Within PBEsol, LiAlO2 (lithium aluminum oxide) (P41212) (+0.5% (001) biaxial strain) is found to have a strain perpendicular to the (001) plane of -0.408 %. Within PBEsol, Sr2TiRuO6 (P4/mmm) (-0.75% (001) biaxial strain) is found to have a strain perpendicular to the (001) plane of 0.458 %. MgSn5O6 (P4mm) (+1.5% biaxial strain in the (001) plane) was studied in rev-vdW-DF2, where its strain perpendicular to the (001) plane equals -1.651 %. Within rev-vdW-DF2, FeZnTe2 (P-4m2) (+3.6% (001) biaxial strain) is found to have a strain perpendicular to the (001) plane of -3.259 %. SnCd3Se2Te2 (P4mm) (+2% biaxial strain in the (001) plane) was studied in rev-vdW-DF2, where its strain perpendicular to the (001) plane equals -1.072 %. Al2PAs (P-4m2) (-1.2% biaxial strain in the (001) plane) was studied in PBE, where its strain perpendicular to the (001) plane equals 1.135 %. Within PBEsol, chalcopyrite copper gallium diselenide (-0.8% (001) biaxial strain) is found to have a strain perpendicular to the (001) plane of 0.979 %. Fe3Co2Ni (P4/mmm) (-3% (001) biaxial strain) was studied in PBE, where its strain perpendicular to the (001) plane equals 6.102 %. RbLaAu4O8 (I-4) (-1.2% biaxial strain in the (001) plane) was studied in PBEsol, where its strain perpendicular to the (001) plane equals 0.912 %. ordered Hf0.4Zr0.6O2 (I4/mmm) (-0.5% (001) biaxial strain) was studied in PBE, where its strain perpendicular to the (001) plane equals 0.180 %. Within PBEsol, Ti4Nb3Al9 (P4/mmm) (-2% biaxial strain in the (001) plane) is found to have a strain perpendicular to the (001) plane of 1.796 %. Within PBEsol, Ba2AlTaO6 (barium aluminum tantalate) (P4/mmm) (-2% (001) biaxial strain) is found to have a strain perpendicular to the (001) plane of 1.970 %. Pb3Ti2SnO9 (P4mm) (-0.8% (001) biaxial strain) was studied in r²SCAN, where its strain perpendicular to the (001) plane equals 2.457 %. Within r²SCAN, Ti2NbN3 (I4/mmm) (+1.5% (001) biaxial strain) is found to have a strain perpendicular to the (001) plane of -0.646 %. Sr3Fe2O5Br2 (I4/mmm) (+1% (001) biaxial strain) was studied in PBE+D3(BJ) (remark: not the ground state), where its strain perpendicular to the (001) plane equals -1.410 %. kesterite-type CZTS (+0.8% (001) biaxial strain) was studied in PBEsol, where its strain perpendicular to the (001) plane equals -1.022 %. Cd2TeSe (P-4m2) (-3% biaxial strain in the (001) plane) was studied in PBE, where its strain perpendicular to the (001) plane equals 3.937 %. ZrNi4As2 (P42/mnm) (-1% biaxial strain in the (001) plane) was studied in PBEsol, where its strain perpendicular to the (001) plane equals 1.018 %. Within PBE+D3(BJ), alpha-tin monoxide (+2.4% (001) biaxial strain) is found to have a strain perpendicular to the (001) plane of -1.765 %. zircon-type calcium chromate (-1.5% (001) biaxial strain) was studied in PBE, where its strain perpendicular to the (001) plane equals 0.857 %. Sr2HfSnO6 (I4/m) (-1% (001) biaxial strain) was studied in PBEsol, where its strain perpendicular to the (001) plane equals 0.617 %. Within PBEsol, ordered W0.75Mo0.25O3 (P4mm) (+1.5% (001) biaxial strain) is found to have a strain perpendicular to the (001) plane of -1.159 %. CoIn3 (P42/mnm) (+0.75% (001) biaxial strain) was studied in PBEsol, where its strain perpendicular to the (001) plane equals -0.729 %. Within PBEsol, rutile titanium dioxide (-1.5% (001) biaxial strain) is found to have a strain perpendicular to the (001) plane of 1.048 %. Within PBE, Fe5Co4Pd (P4/mmm) (+1% biaxial strain in the (001) plane) is found to have a strain perpendicular to the (001) plane of -1.373 %. CaFCl (P4/nmm) (-0.75% (001) biaxial strain) was studied in LDA, where its strain perpendicular to the (001) plane equals 0.963 %. Within PBEsol, Na2CaOF2 (P4/mmm) (+1% (001) biaxial strain) is found to have a strain perpendicular to the (001) plane of -0.336 %. Within PBEsol, CuInF4 (C2/m) (-0.8% (001) biaxial strain) is found to have a strain perpendicular to the (001) plane of 0.479 %. In2BAlN4 (I-4) (+1% (001) biaxial strain) was studied in PBEsol, where its strain perpendicular to the (001) plane equals -1.271 %. Within PBEsol, SnSi2Ge3 (I-4m2) (+3% biaxial strain in the (001) plane) is found to have a strain perpendicular to the (001) plane of -2.584 %. Within PBEsol, ZrNbCN (P4/mmm) (+1.2% (001) biaxial strain) is found to have a strain perpendicular to the (001) plane of -0.382 %. Within PBEsol, K2Ag2SeTe (P4mm) (+1% (001) biaxial strain) is found to have a strain perpendicular to the (001) plane of -0.962 %.